Computed values

Al<sub>2</sub>Ga<sub>2</sub>BaO<sub>7</sub> [R32, #155]
functional: HSE06
mean electron effective mass: 0.47 m_e

Na<sub>3</sub>SeO<sub>4</sub>F [I4/mcm, #140]
functional: r2SCAN
mean electron effective mass: 0.62 m_e